DFT results

Formula; System; Method; Remark; Result
Si(100)-(2×1), with one F on each dimer atom; "Ta atom (in C8H24N4Ta; bonded to 4 N, and to F of the surface) of reacted Ta(NMe2)5 (split into C8H24FN4Ta (with F from the slab, with no bond to the surface) and C2H6N (on Si)), coverage 0.85 per nm²"; PBEsol ΔSCF on r2SCAN+rVV10 geometries; "not checked against measurements; other products may be lower; less sure for a transition metal in a compound"; core-level Ta 4f7/2 binding-energy shift relative to Ta bonded to 5 N in gaseous Ta(NMe2)5 0.90 eV
clean bixbyite In₂O₃(111) surface; "Ta atom (in Cl4Ta; bonded to 4 Cl, and to 2 O of the surface) of reacted TaCl5 (split into Cl4Ta (on In and O) and Cl (on In)), at a coverage of 0.56/nm²"; HSE06 ΔSCF on r2SCAN+rVV10 geometries; "not checked against measurements; other products may be lower; less sure for a transition metal in a compound"; Ta 4f7/2 XPS peak shift in binding energy, referenced to Ta with 5 bonded Cl neighbours in TaCl₅ vapour -2.39 eV